Simulation summary

rev-vdW-DF2 predicts that tungsten replacing one silicon atom 4.5 Å beneath the tetragonal MoSi₂(110) surface terminated by molybdenum and silicon has a W height above the topmost atoms of the clean surface of -4.30 Å, a W displacement from the ideal lattice site of 0.25 Å, a distance between W and the closest Mo atom of 2.52 Å, a distance between W and the closest Si atom of 2.58 Å, a net charge on tungsten (Bader partitioning) of 0.29 e and a greatest distance moved by a host atom of 0.16 Å.